Compound	Symmetry	Case	Theory	Remark	Result
tetragonal rutile tin dioxide	-	calcium atom occupying a tin lattice site (CaSn), energetically preferred configuration in each charge state	hybrid DFT (HSE06)	not checked against measurements	lowest principal value of the elastic dipole (positive if it expands the crystal) (charge -2, Fermi level at the valence band top) 11.2 eV; middle principal value of the elastic dipole (positive if it expands the crystal) (charge -2, Fermi level at the valence band top) 18.2 eV; highest principal value of the elastic dipole (positive if it expands the crystal) (charge -2, Fermi level at the valence band top) 19.8 eV
Os-Al compound OsAl	#221	suspended (110)-oriented film, 0.42 nm in thickness,, 2-layer slab at 300 K, current in the [1-10] direction	RPBE on rescaled r²SCAN geometries	not checked against measurements	ballistic conductance per width 7.05 G₀/nm; ballistic conductance per cross-sectional area 1.27 ×10¹⁵ S/m²; ratio to the bulk's ballistic conductance per area 0.956; ratio to the bulk's conductivity (at the same constant relaxation time) 0.531